DFT results

rhombohedral F4NaSc [R-3m] (uniaxial [0001] strain of +0.8%) was studied in DFT (PBE) (remark: doubtful), where its hole effective mass (harmonic mean over directions) equals 2.916 m₀. trigonal Al5InSb6 [P31m] ((10-10) in-plane biaxial strain of +1.2%) was studied in DFT (PBE), where its hole effective mass (harmonic mean over directions) equals 0.140 m₀, its E(ε) − E(0) equals 2.719 meV/atom and its average in-plane stress (σxx + σyy)/2 (tensile > 0) equals 1.159 GPa. monoclinic B4GaP5 [Cm] was studied in LAK (remark: doubtful), where its hole effective mass (harmonic mean over directions) equals 0.314 m₀. Within DFT (r2SCAN), rock-salt SrTe [Fm-3m] (+0.8% biaxial strain in the (001) plane) is found to have a hole effective mass (harmonic mean over directions) of 0.388 m₀, an E(ε) − E(0) of 1.210 meV/atom and an average in-plane stress (σxx + σyy)/2 (tensile > 0) of 0.688 GPa. orthorhombic ordered InP0.4As0.6 [Imm2] was studied in DFT (r2SCAN), where its hole effective mass (harmonic mean over directions) equals 0.079 m₀. Ta2O5 [Pmmn] (+1.5% biaxial strain in the (100) plane) was studied in DFT (PBEsol) (remark: doubtful), where its hole effective mass (harmonic mean over directions) equals 2.340 m₀. Within rev-vdW-DF2, hexagonal SeTeW [P6_3mc] is found to have a hole effective mass (harmonic mean over directions) of 1.033 m₀. Within DFT (r2SCAN), monoclinic AsMgO6V [Cm] (remark: doubtful) is found to have a hole effective mass (harmonic mean over directions) of 4.167 m₀.